{"compound": "AlCo5NbTi", "space_group": "P4/mmm, tetragonal", "system": "titanium-site vanadium, substituted fraction x = 1/4", "method": "DFT (r2SCAN)", "density of states within about 0.4 eV of the Fermi energy [states/eV per atom]": 0.524, "electron spin polarization in an energy window around E_F [%]": -2.03, "cell spin magnetic moment [μ_B]": 4.309, "largest on-site spin moment [μ_B]": 1.320}